* TiNiC (space group P-62m): DFT-r2SCAN interband ε2 at 0.5 eV 43, interband ε2 at 0.75 eV 41, interband ε2 at 1 eV 38, interband ε2 at 1.25 eV 28, interband ε2 at 1.5 eV 23, interband ε2 at 2 eV 18
* Sr2Au4InGe3 (space group P-4m2): DFT-r2SCAN interband ε2 at 3 eV 11, interband ε2 at 5 eV 6.2
* tetragonal AsSiV (space group #129): DFT-r2SCAN interband ε2 at 0.5 eV 27, interband ε2 at 0.75 eV 19, interband ε2 at 1 eV 14, interband ε2 at 1.25 eV 17, interband ε2 at 1.5 eV 17, interband ε2 at 2 eV 22
* hexagonal LaPdSb (space group #194): r2SCAN+rVV10 interband ε2 at 3 eV 13, interband ε2 at 5 eV 8.3
* hexagonal Ca₃Ga₃PtSi₂ (space group #189): DFT-r2SCAN interband ε2 at 3 eV 14, interband ε2 at 5 eV 8.1
* orthorhombic FeGaZr (space group #74): DFT-r2SCAN interband ε2 at 0.5 eV 50, interband ε2 at 0.75 eV 45, interband ε2 at 1 eV 35, interband ε2 at 1.25 eV 28, interband ε2 at 1.5 eV 25, interband ε2 at 2 eV 20
* tetragonal Ga₃Pd₄Sr₂Y (space group #115): DFT-r2SCAN interband ε2 at 3 eV 6.7, interband ε2 at 5 eV 5.3
* hexagonal GeHf₄N₂Sn (space group #187): DFT-r2SCAN interband ε2 at 0.5 eV 57, interband ε2 at 0.75 eV 38, interband ε2 at 1 eV 31, interband ε2 at 1.25 eV 29, interband ε2 at 1.5 eV 19, interband ε2 at 2 eV 16
* tetragonal Ba₇O₂Sb₃ (space group #139): r2SCAN+rVV10 interband ε2 at 3 eV 8.2, interband ε2 at 5 eV 5.7
* tetragonal FeGeHf (space group #139): DFT-r2SCAN interband ε2 at 3 eV 11, interband ε2 at 5 eV 9.5
* tetragonal Cr₃Rh₂Ru (space group #123): DFT-r2SCAN interband ε2 at 3 eV 24, interband ε2 at 5 eV 7.9
* SrGa7 (space group C2/m): DFT-r2SCAN interband ε2 at 0.5 eV 62, interband ε2 at 0.75 eV 66, interband ε2 at 1 eV 67, interband ε2 at 1.25 eV 66, interband ε2 at 1.5 eV 53, interband ε2 at 2 eV 36
* Sr2Pt3AuAl4 (space group P-4m2): DFT-r2SCAN interband ε2 at 0.5 eV 102, interband ε2 at 0.75 eV 59, interband ε2 at 1 eV 41, interband ε2 at 1.25 eV 28, interband ε2 at 1.5 eV 22, interband ε2 at 2 eV 12
* orthorhombic Al₂Cu₇Zn₂ (space group #44): DFT-r2SCAN interband ε2 at 0.5 eV 70, interband ε2 at 0.75 eV 47, interband ε2 at 1 eV 32, interband ε2 at 1.25 eV 24, interband ε2 at 1.5 eV 17, interband ε2 at 2 eV 14
* tetragonal La₂Pd₉Y (space group #123): DFT-r2SCAN interband ε2 at 3 eV 19, interband ε2 at 5 eV 12
* LaAgGa5 (space group P4/mmm): DFT-r2SCAN interband ε2 at 3 eV 11, interband ε2 at 5 eV 6.6
* tetragonal Pd₆SrZr (space group #123): DFT-r2SCAN interband ε2 at 0.5 eV 38, interband ε2 at 0.75 eV 15, interband ε2 at 1 eV 6.4, interband ε2 at 1.25 eV 5.7, interband ε2 at 1.5 eV 16, interband ε2 at 2 eV 28
* orthorhombic MoRhV₆ (space group #65): DFT-r2SCAN interband ε2 at 0.5 eV 106, interband ε2 at 0.75 eV 73, interband ε2 at 1 eV 56, interband ε2 at 1.25 eV 50, interband ε2 at 1.5 eV 41, interband ε2 at 2 eV 28
* Sr6RhGa2 (space group P-62m): DFT-r2SCAN interband ε2 at 0.5 eV 45, interband ε2 at 0.75 eV 33, interband ε2 at 1 eV 33, interband ε2 at 1.25 eV 22, interband ε2 at 1.5 eV 24, interband ε2 at 2 eV 11
* tetragonal Ge₆Ir₄Y (space group #121): DFT-r2SCAN interband ε2 at 0.5 eV 15, interband ε2 at 0.75 eV 11, interband ε2 at 1 eV 11, interband ε2 at 1.25 eV 10, interband ε2 at 1.5 eV 9.1, interband ε2 at 2 eV 12
* cubic AlIrPdZr (space group #216): DFT-r2SCAN interband ε2 at 3 eV 12, interband ε2 at 5 eV 15
* cubic Au₂LaSn (space group #225): DFT-r2SCAN interband ε2 at 0.5 eV 49, interband ε2 at 0.75 eV 44, interband ε2 at 1 eV 44, interband ε2 at 1.25 eV 37, interband ε2 at 1.5 eV 16, interband ε2 at 2 eV 9.9
* tetragonal In₃La₂Sr (space group #123): DFT-r2SCAN interband ε2 at 3 eV 7.8, interband ε2 at 5 eV 4.2
* hexagonal AlB₈Nb₂Zr (space group #191): DFT-r2SCAN interband ε2 at 0.5 eV 54, interband ε2 at 0.75 eV 31, interband ε2 at 1 eV 24, interband ε2 at 1.25 eV 28, interband ε2 at 1.5 eV 24, interband ε2 at 2 eV 25